Formula & Symmetry & System & Theory & Remark & Result \\
\hline
zinc-blende GaP & F-43m & C on Ga's site, charge -1, C relaxed off the site, no free-carrier scattering, 1e20 defects/cm³ & HSE06 (partly with r2SCAN force constants) + T-matrix and Boltzmann transport & the same calculation in r2SCAN missed its lab check on dopants that give free carriers; from a small supercell, whose images affect the defect strongly & κ_lat at 300 K with the defects modeled as pure mass disorder 75.9 W/mK \\
cubic indium phosphide & F$\bar{4}$3m, no. 216 & Er-on-In substitution, electrically neutral & PBEsol (partly with r2SCAN force constants) + T-matrix and Boltzmann transport & the same calculation in r2SCAN missed its lab check & 300 K lattice thermal conductivity at a defect density of 1E17 cm-3 50.8 W/mK; phononic thermal conductivity at 300 K with 1 × 10¹⁸ defects per cubic centimeter 48.0 W/mK; lattice thermal conductivity κ_l (300 K, 1e19 defects/cm³) 36.2 W/mK; lattice thermal conductivity (LTC) with 1 × 10^20 defects/cm^3 at T = 300 K 20.4 W/mK; κ_lat(300 K) at a defect concentration of 1×10²¹ cm⁻³ 9.25 W/mK \\